{"formula": "bare Si(100) p(2×2) surface with tilted dimers", "case": "C atom (bonded to H and 2 C, and to Si of the surface; one of 2 alike) of intact adsorbed aniline, coverage 0.85 per nm²", "xc": "r2SCAN ΔSCF on r2SCAN+rVV10 geometries", "remark": "not checked against measurements", "core-level C 1s binding-energy shift (relative to C bonded to H and 2 C in gaseous aniline, a mean over 2 such atoms) [eV]": -0.19, "initial-state part of the C 1s shift (relative to C bonded to H and 2 C in gaseous aniline, a mean over 2 such atoms) [eV]": 1.76, "final-state (screening) part of the C 1s shift (relative to C bonded to H and 2 C in gaseous aniline, a mean over 2 such atoms) [eV]": -1.95}
{"formula": "Au", "sg": "No. 225", "case": "Au-site Mn impurity at the edge dislocation (b = 1/2⟨110⟩), Burgers vector 1/2⟨110⟩, line along ⟨112⟩, glide plane (111), one defect per 10.0 Å of line", "xc": "r2SCAN on PBEsol geometries", "remark": "this method missed its lab check in other metals; only the best place tried, as it's hardly bound or is repelled", "binding energy to the dislocation (positive if they attract) [eV]": 0.02}
{"formula": "a-InGaZnO4 model prepared by cooling at 3 K/ps", "case": "Ga atom (bonded to 5 O; 3.23 Å from the defect) at interstitial H (charge -1; as a hydroxyl; nearest metals Ga at 2.4 Å, Ga at 2.4 Å, Zn at 2.6 Å, Ga at 3.2 Å and Ga at 3.3 Å)", "xc": "HSE06 on r2SCAN geometries", "remark": "such values missed their lab check; a learned potential made the glass; it may ionize in a larger cell; metals trap two of the electrons, and in HSE06 such forms are almost never as stable as charge +1; the sign means little, as η is near 1", "quadrupole coupling C_Q of ⁷¹Ga [MHz]": -15.9}
{"formula": "amorphous oxide with a metal composition of In:Ga:Zn = 1:2:1", "case": "O atom (bonded to 1 In, 2 Ga and 1 Zn; 3.69 Å from the defect) at an O vacancy (charge 0; the missing O was bonded to 2 Ga and 1 Zn; nearest metals Ga at 1.6 Å, Ga at 1.9 Å, Zn at 2.6 Å, Ga at 3.0 Å and Ga at 3.1 Å)", "xc": "HSE06 on r2SCAN geometries", "remark": "such values missed their lab check; a learned potential made the glass", "quadrupole coupling C_Q of ¹⁷O [MHz]": 1.45}
{"formula": "lanthanum- and scandium-doped Pca2_1 ZrO2 with the two dopants on 6.25% and 6.25% of the cation sites respectively and 3.12% of the O sites vacant for charge compensation", "case": "stress-free, one quasi-random Zr28La2Sc2O62 cell", "xc": "r2SCAN+rVV10", "remark": "not checked against measurements; a more distorted form of the stress-free polar phase is lower", "lattice constant a [Å]": 5.286, "lattice constant b [Å]": 5.086, "lattice constant c [Å]": 5.139}
{"formula": "monoclinic HfO2", "case": "Sr-on-Hf substitution adjacent to a F-on-O substitution, charge 0, spin 1/2, on the O site with 3 Hf at a mean 2.08 Å, about C1 symmetry, nucleus: Sr with 1 F at 2.30 Å and 6 O at 2.31 to 2.47 Å, part of the defect, 2.37 Å from the atom with the most spin", "xc": "DD-PBE0 on HSE06 geometries", "remark": "this charge is never the stable one; the sign means little, as η is near 1", "quadrupole coupling eQVzz/h of ⁸⁷Sr [MHz]": -69.0}
{"formula": "Ta(CH3)3Cl2 + HCOOH → Ta(HCOO)(CH3)3Cl + HCl (gas-phase protonolysis)", "xc": "ωB97X-D3(BJ)", "Ta-O distance (new bond in the first product) [Å]": 2.22, "Ta-O Mayer bond order (new bond in the first product)": 1.03, "Hirshfeld charge on the Ta in the first product [e]": 0.71, "H-Cl distance (new bond in the second product) [Å]": 1.28, "H-Cl Mayer bond order (new bond in the second product)": 0.99}
{"formula": "clean (110)-oriented GaAs surface", "case": "C atom (bonded to H, 2 C and Hf; one of 5 alike) of intact adsorbed HfCp(NMe2)3, coverage 0.74 per nm²", "xc": "r2SCAN ΔSCF on r2SCAN+rVV10 geometries", "remark": "its lab check passed, but had no case like this", "core-level C 1s binding energy (from the vacuum level of the adsorbate-free surface, calibrated to one measured line) [eV]": 289.91}
{"formula": "HfZrO4", "sg": "Pc", "case": "Si on Hf's site next to W on Hf's site, polar orthorhombic phase, Hf and Zr in alternate (001) planes, charge +1, spin 1/2, about C1 symmetry, nucleus: O with 1 W at 1.97 Å, 1 Hf at 2.18 Å and 1 Zr at 2.22 Å, 1.97 Å from the atom with the most spin", "xc": "PBEsol on HSE06 geometries", "isotropic ¹⁷O hyperfine coupling a [MHz]": 2.31, "axial ¹⁷O hyperfine coupling b (A∥ = a + 2b) [MHz]": -7.57, "quadrupole coupling eQVzz/h of ¹⁷O [MHz]": 2.84, "net spin on the atom (in its Voronoi cell) [electrons]": 0.061}
{"formula": "titanium aluminum nitride (TiAlN2)", "sg": "No. 141", "case": "Sb hopping between interstitial positions, an ordered alloy", "xc": "DFT (r2SCAN)", "remark": "not checked against measurements", "migration barrier (along [100]) [eV]": 2.63, "migration barrier (within the (001) plane) [eV]": 2.88, "migration barrier (in all three dimensions) [eV]": 3.16, "solution energy at the highest saddle (against bulk Sb) [eV]": 17.25, "energy of the true interstitial above the lowest form, where it takes a host atom's site [eV]": 1.41, "migration barrier as a true interstitial, never resting on a host atom's site [eV]": 1.21}
{"formula": "zinc oxide (ZnO)", "sg": "No. 186", "case": "wurtzite structure, under a constant hydrostatic pressure of 8 GPa, in tension along [0001], other stresses relaxed, stress and strain counted from the hydrostatic state", "xc": "DFT (r2SCAN)", "distance between the Zn-O neighbours that the load stretches most (at 0% tensile strain) [Å]": 1.950, "distance between the Zn-O neighbours that the load stretches most (at 1% tensile strain) [Å]": 1.950, "distance between the Zn-O neighbours that the load stretches most (at 2.5% tensile strain) [Å]": 1.949, "distance between the Zn-O neighbours that the load stretches most (at 5% tensile strain) [Å]": 1.953, "distance between the Zn-O neighbours that the load stretches most (at 7.5% tensile strain) [Å]": 1.961, "distance between the Zn-O neighbours that the load stretches most (at 10% tensile strain) [Å]": 1.976}
{"formula": "O diffusion along the coincidence interface of Mo(110) with Ti-terminated TiN(111)", "case": "matched at 14:13 surface cells, rotated by 0.8°, TiN strained by 0.2% and -2.7%", "xc": "RPBE", "remark": "the same calculation in r2SCAN missed its lab check; an idealized interface; the path in the bulk is nearly flat, and its top is unsure", "activation energy in the easiest direction minus the bulk's [eV]": 1.45}
{"formula": "monolayer SnSe (SnS type)", "case": "at +2% strain along the zigzag axis with the other axis held, in a form that is relaxed from a start with the two planes slid opposite ways, and the metals close together between the chalcogens, on the polar form's lattice", "xc": "DFT (LDA)", "remark": "not checked against measurements; the polar form is unstable", "energy relative to the polar form [meV per 4-atom cell]": 372.78}
{"formula": "aqueous In(OH)2(H2O)-AsH2 + HF reaction (In–As cleavage, InAs cluster model)", "case": "no further explicit waters, etchant at 1 mol/L, a path on which the metal first binds the new group", "xc": "B3LYP-D4/C-PCM", "remark": "this method missed its lab check; the metal has fewer neighbors than in many solids, so may react far more easily than its film; the metal may hold too few waters; ωB97M-V's barriers on metals are below measured ones", "Gibbs energy rise at 25 °C (between the two points that set ωB97M-V's barrier) [kJ/mol]": 107.5}
{"formula": "otherwise bare Ge(001)-(2×1)", "case": "reaction CH3* + H* → CH4(g) (recombinative desorption) at neighbouring atoms of two dimers in one row (Ge-CH3 and Ge-H), 2.56 nm² cell", "xc": "transition-state theory on rev-vdW-DF2//r2SCAN+rVV10", "remark": "r2SCAN+rVV10 missed its lab check on barriers", "log10 of the rate constant of crossing the barrier in s⁻¹ (300 °C)": -8.0, "log10 of the rate constant of crossing the barrier in s⁻¹ (400 °C)": -4.8, "log10 of the rate constant of crossing the barrier in s⁻¹ (500 °C)": -2.5}
{"formula": "clean (100)-oriented TiN surface", "case": "C atom (in C4H10Ga; bonded to 2 H, C and Ga; one of 2 alike) of the adsorbed product of the step GaEt3 → GaEt2* + Et*, coverage 0.86 per nm²", "xc": "RPBE ΔSCF on r2SCAN+rVV10 geometries", "remark": "its lab check passed, but had no case like this; the product may have lower forms", "core-level C 1s binding energy (from the Fermi level, calibrated to one measured line) [eV]": 284.16}
{"formula": "rocksalt-structured AlN with 4.17% of its cation sites taken by B and 4.17% by Gd", "case": "stress-free, one quasi-random Al44B2Gd2N48 cell", "xc": "r2SCAN+rVV10", "remark": "not checked against measurements", "lattice constant a [Å]": 4.101}
{"formula": "bixbyite In2O3", "sg": "No. 206", "case": "Te-on-O substitution, net spin 1 μB at charge +3 and 0 μB at charge +2, in a metastable form at charge +3", "xc": "hybrid DFT (HSE06)", "remark": "it has rearranged away from the named sites; one charge is never the lowest (negative U); one vibration describes it poorly; the host also self-traps holes; such barriers missed their lab check, and real ones can be far lower", "classical capture barrier from the configuration-coordinate curves (hole capture at charge +2) [eV]": 0.02, "Marcus capture barrier (hole capture at charge +2) [eV]": 0.02}
{"formula": "MgF2 (110) surface", "case": "ligand transfer F* + AlCl(CH3)2 → CH3* + AlFCl(CH3), which hands CH3 to a top Mg atom (originally bonded to 5 F; already with 1 CH3 in place of as many F), 1.58 nm² cell", "xc": "r2SCAN+rVV10", "remark": "not checked against measurements", "adsorption energy before reaction (negative if bound) [eV]": -1.99}
{"formula": "the aqueous cleavage of the Ti-N bond of TiF3-NHTi(OH)3 (a cluster model of the oxidised surface of a nitride of Ti) by H2O2 (keeping its O-O bond)", "case": "3 further explicit waters, etchant at 1 mol/L, a path on which the metal first binds the new group", "xc": "ωB97M-V/SMD//B3LYP-D4", "remark": "this method missed its lab check; the metal has fewer neighbors than in many solids, so may react far more easily than its film; the metal may hold too few waters; ωB97M-V's barriers on metals are below measured ones; forms with a further bridge, which can be much lower, were left out", "gas-phase electronic part of the Gibbs energy barrier at 25 °C [kJ/mol]": 44.3, "continuum solvation part of the Gibbs energy barrier at 25 °C [kJ/mol]": -13.1, "zero-point part of the Gibbs energy barrier at 25 °C [kJ/mol]": -0.9, "thermal enthalpy part of the Gibbs energy barrier at 25 °C [kJ/mol]": -1.9, "entropic (-TΔS) part of the Gibbs energy barrier at 25 °C [kJ/mol]": 2.9}
{"formula": "aqueous-phase scission of the aluminum–nitrogen bond in AlCl2(H2O)-NH2 (a molecular model for AlN) by the OH⁻ ion", "case": "3 further explicit waters, etchant at 1 mol/L, hydrolysis", "xc": "r2SCAN-D4/SMD//B3LYP-D4", "remark": "this method missed its lab check; includes the metal's uptake of water; the metal may hold too few waters", "Gibbs energy of the reactant complex relative to the separated reactants (25 °C) [kJ/mol]": -54.1, "Gibbs energy of the transition state relative to the separated reactants (Al-N breaks, 25 °C) [kJ/mol]": -23.5, "Gibbs energy of the product complex relative to the separated reactants (25 °C) [kJ/mol]": -60.2}
{"formula": "Mg at the (11-23)[1-100] symmetric tilt grain boundary in hcp Ru", "case": "substituting for Ru, 1.21 solute atoms per nm²", "xc": "PBEsol + Landauer transport", "remark": "the same calculation in r2SCAN missed its lab check on pure metals' clean boundaries; may not be converged", "specific resistance added to the clean boundary's [fΩ m²]": 0.019, "specific resistance [fΩ m²]": 0.666, "mean electron reflection probability [%]": 53.5, "Landauer conductance per area [×10¹⁵ S/m²]": 0.8033}
{"formula": "clean (10-10)-oriented GaN surface", "case": "Si atom (in SiH3; bonded to 3 H, and to N of the surface) of reacted SiH4 (split into SiH3 (on N) and H (on Ga)), coverage 1.01 per nm²", "xc": "r2SCAN ΔSCF on r2SCAN+rVV10 geometries", "remark": "not checked against measurements; other products may be lower", "core-level Si 2p3/2 binding-energy shift (relative to Si bonded to 4 H in gaseous SiH4) [eV]": -0.93, "initial-state part of the Si 2p3/2 shift (relative to Si bonded to 4 H in gaseous SiH4) [eV]": 1.18, "final-state (screening) part of the Si 2p3/2 shift (relative to Si bonded to 4 H in gaseous SiH4) [eV]": -2.11}
{"formula": "(100) surface of Si0.5Ge0.5 in the 2×1 reconstruction with one H at each end of every dimer", "case": "etch step (*Ge)(*Si)(*SiH)GeH + H(g) → (*Ge)(*SiH)GeH2 + *Si• (H• breaking the Ge-Si back bond, from the Ge side), at a site with one Ge that starts bonded to H at 1.54, Si at 2.40, Si at 2.46 and Ge at 2.44 Å, whose 2.40 Å bond breaks, 1.22 nm² cell", "xc": "r2SCAN+rVV10", "remark": "its k-points omit Γ, so the gap may be too wide; one random arrangement of the alloy", "highest occupied level of the slab (before the step, relative to vacuum) [eV]": -5.06, "lowest unoccupied level of the slab (before the step, relative to vacuum) [eV]": -3.38}